Computed values

PBEsol gives the band of the Si-O stretch of O bonded to Al and Si (mixed with the Al-O stretch of O bonded to Al and Si; one mode per cell) at the reacting site after the step O-H* + SiMe3(NMe2) → O-SiMe3* + HNMe2 on amorphous Al2O3 with 7.2 OH/nm² (lateral cell size 1.1 nm²) (remark: such values missed their lab check in r2SCAN+rVV10; one small patch, and a learned potential made the glass; the product may have lower forms) a harmonic vibrational frequency of 1072 cm-1.
RPBE gives interstitial C at a Σ5 (310)[001] symmetric tilt grain boundary in C1-structured CoSi2 (1 solute atom per 0.89 nm²) (remark: not checked against measurements; the host has moments that may be an artifact; the fracture surfaces are metastable) a free-surface minus interface segregation energy per solute atom (Rice-Wang, negative = embrittling), with the most stable site on either fracture surface of -0.70 eV.